First-principles data

HSE06 on r2SCAN geometries run on a-InGaZnO4 at a low density of 4.75 g/cm³, Zn atom (bonded to 4 O; 3.14 Å from the defect) at an O vacancy (charge +2; the missing O was bonded to 1 In, 1 Ga and 2 Zn; nearest metals Zn at 2.0 Å, Ga at 2.1 Å, Zn at 2.1 Å, In at 2.9 Å and Zn at 3.1 Å) (remark: such values missed their lab check; a learned potential made the glass) finished: quadrupole coupling C_Q of ⁶⁷Zn = 31.8 MHz